Calculated properties

1. K3H2Cl in P-3m1, trigonal: HSE06 bulk modulus B 14 GPa
2. Ba2GeO4(001) in I4/mmm, tetragonal, 12.9 Å film: HSEsol (remark: doubtful: it includes the strain energy of another functional's geometry) surface energy γ 0.4 J m-2
3. CoTeO3(001) in Pnma, orthorhombic, 7.9 Å film: r2SCAN (remark: not the ground state) magnetization M 0.6 μB per atom
4. KAgF5, (100) film, about 13 Å thick (on the ordered crystal's own axes): HISS work function 9.8 eV
5. LaCuO3 in Ama2: HSE06 a-axis length 5.409 Å, cell parameter along the b axis 12.71 Å, c lattice constant 4.027 Å, calculated density 6.009 g/cm3, average nearest-neighbor distance ⟨dNN⟩ 1.944 Å, shortest nearest-neighbor distance 1.796 Å
6. CdCN2 in R-3m, Ti substituting for Cd, 1 in 16: r2SCAN net magnetic moment of the simulation cell (spin only) 2 Bohr magnetons, largest local spin magnetic moment μ_spin 1.332 Bohr magnetons
7. Ti2SiAs3 in P-4m2, tetragonal, neutral O interstitial (O_i), 24-atom cell: optB86b-vdW electronic DOS in a window of about ±0.4 eV centered on the Fermi energy 0.349 states/eV per atom
8. ZnGa2O4 spinel, Zn-site W (W_Zn), 1 in 4: HSE06 (remark: doubtful: the moment doesn't fit the electron count, so bands are partly filled on this k-mesh) calculated maximum gap around the Fermi energy 3.290 eV, calculated gap between the highest occupied and lowest unoccupied levels 0.000 eV, net magnetic moment of the simulation cell (spin only) 3.749 Bohr magnetons, largest local spin magnetic moment μ_spin 2.558 Bohr magnetons
9. Hf2ZrS4Se2 in P-3m1, neutral Zr interstitial, 36-atom cell: rev-vdW-DF2 calculated gap between the highest occupied and lowest unoccupied levels 0.000 eV
10. Cr2TiO4 in C2/c, monoclinic, neutral Ti-on-Cr antisite (Ti_Cr), 28-atom cell: BEEF-vdW net magnetic moment of the simulation cell (spin only) 2 Bohr magnetons, largest local spin magnetic moment μ_spin 3.415 Bohr magnetons
11. WMoS2Te2, neutral S monovacancy (V_S) (next to 2 Mo and 1 W) in a sheet, 36-atom cell: r2SCAN (remark: doubtful) E_vac − E_CBM 3.6 eV
12. Al7As3Sb4 in R3m: HSE06 calculated maximum gap around the Fermi energy 1.131 eV, calculated gap between the highest occupied and lowest unoccupied levels 1.131 eV